DFT results

Calculations on a neutral Ir vacancy defect (VIr) in Fe6IrGa (space group R-3m) (32-atom cell, from the pure elements) with mBEEF (remark: doubtful: it includes the strain energy of another functional's geometry) yield a formation energy of 2.50 eV.
With r2SCAN meta-GGA, we obtain for a neutral Zr vacancy defect (VZr) (site 1 of 2) in Zr4AsN2S (space group P-6m2) (32-atom cell, from the pure elements) a formation energy of 1.89 eV.
With PET-OMat-S (machine-learned potential), we obtain for a neutral Al vacancy in TaCu2Al (space group P4/mmm) (32-atom cell, from the pure elements) a formation energy of 1.74 eV.
Calculations on a neutral Ga-on-Zr antisite (GaZr) (next to 3 Bi, 2 Ga and 10 Zr) in Zr10Ga3Bi3 (space group P-62m) (32-atom cell, from the pure elements) with PET-MAD-S 1.6 (machine-learned potential) yield a formation energy of 0.50 eV.
Calculations on neutral He at an interstitial site (He_{i}) in RaSnF6 (space group R-3) (24-atom cell, from the pure elements) with DFT (PBEsol) yield a formation energy of 0.79 eV.
With rev-vdW-DF2, we obtain for a neutral S vacancy (site 1 of 4) in HfSn3S4Se4 (space group P3m1) (36-atom cell, from the pure elements) (remark: doubtful) a formation energy of 4.05 eV.
Calculations on a neutral Ag vacancy defect (VAg) in Ag2ZnSnS2Te2 (space group Fmm2) (32-atom cell, from the pure elements) with r²SCAN+SOC (remark: doubtful: it includes the strain energy of another functional's geometry) yield a formation energy of 0.17 eV.
Calculations on a neutral Ca vacancy defect (VCa) (site 2 of 2) in Ca2RuAgO6 (space group R3) (40-atom cell, from the pure elements) with r2SCAN meta-GGA yield a formation energy of 8.52 eV.
With r2SCAN meta-GGA, we obtain for a neutral Ca vacancy in Ca3La5Se8 (space group R-3m) (32-atom cell, from the pure elements) a formation energy of 1.85 eV.
Calculations on a neutral Cu vacancy defect (VCu) (site 4 of 4) in AuCu7Sn8 (space group P-3m1) (48-atom cell, from the pure elements) with optB88-vdW (remark: doubtful: it includes the strain energy of another functional's geometry) yield a formation energy of 0.13 eV.
Calculations on a neutral Te-on-Ca antisite (TeCa) in CaAg2TeSe4 (space group Imma) (32-atom cell, from the pure elements) with BEEF-vdW (remark: doubtful: it includes the strain energy of another functional's geometry) yield a formation energy of 3.86 eV.
Calculations on a neutral W vacancy defect (VW) in NbWTi2C4 (space group R-3m) (32-atom cell, from the pure elements) with rev-vdW-DF2 (remark: doubtful: it includes the strain energy of another functional's geometry) yield a formation energy of 3.93 eV.
Calculations on a neutral Y vacancy defect (VY) in YHf2Rh3 (space group P4/mmm) (24-atom cell, from the pure elements) with r2SCAN meta-GGA yield a formation energy of 2.45 eV.
With DFT (PBEsol), we obtain for a neutral O vacancy defect (VO) (site 3 of 3) in Sr2Zn3O5 (space group Immm) (50-atom cell, from the pure elements) a formation energy of 3.86 eV.
With r²SCAN+D3(BJ)-ATM, we obtain for a neutral Ag interstitial (Ag_{i}) in Ag6Sn5 (space group C2/c) (44-atom cell, Sn-rich) (remark: doubtful: it includes the strain energy of another functional's geometry) a formation energy of -0.27 eV.
Calculations on a neutral Ti vacancy defect (VTi) (site 2 of 2) in Ti3ZnO (space group Cmcm) (30-atom cell, from the pure elements) with DFT-LDA (remark: doubtful: it includes the strain energy of another functional's geometry) yield a formation energy of 2.69 eV.
Calculations on neutral C at an interstitial site (C_{i}) in IrCu8 (space group I4/mmm) (27-atom cell, Ir-rich) with DFT (PBEsol) yield a formation energy of 0.80 eV.
With HSE06 hybrid DFT, we obtain for a neutral Ge vacancy defect (VGe) (site 3 of 3) in La2Ir3RhGe4 (space group P-4m2) (30-atom cell, from the pure elements) (remark: doubtful: it includes the strain energy of another functional's geometry) a formation energy of 3.74 eV.
With OFR2, we obtain for a neutral Al-on-Hf antisite in Hf2AlN MAX phase (space group P63/mmc) (32-atom cell, from the pure elements) (remark: doubtful: it includes the strain energy of another functional's geometry) a formation energy of 2.36 eV.
Calculations on a neutral Mg-on-Zn antisite (MgZn) in Mg5Zn (space group R32) (48-atom cell, Zn-rich) with DFT-LDA (remark: doubtful: it includes the strain energy of another functional's geometry) yield a formation energy of -0.11 eV.
With r2SCAN meta-GGA, we obtain for a neutral As-on-Al antisite (AsAl) (next to 1 As and 3 P) in Ga4Al3P3As4 (space group Cm) (28-atom cell, from the pure elements) a formation energy of 3.04 eV.
With r2SCAN meta-GGA, we obtain for a neutral Mg-on-Sn antisite (MgSn) in Mg2Rh4SnGe (space group P4/mmm) (32-atom cell, from the pure elements) a formation energy of -0.50 eV.
Calculations on a neutral Ca-on-Al antisite (CaAl) in Ca2PtAl3 (space group R-3m) (24-atom cell, from the pure elements) with MS-B86bl (remark: doubtful: it includes the strain energy of another functional's geometry) yield a formation energy of 2.18 eV.
With HSE06 hybrid DFT, we obtain for neutral Li at an interstitial site (Li_{i}) in KInO2 (space group R-3m) (28-atom cell, from the pure elements) (remark: doubtful: it includes the strain energy of another functional's geometry) a formation energy of 1.69 eV.